[r2SCAN + SOC] Mg2In3VS8 [R-3m, #166]: orbital moment of V with magnetisation in the [−0.09 0.09 1] direction = -0.031 Bohr magnetons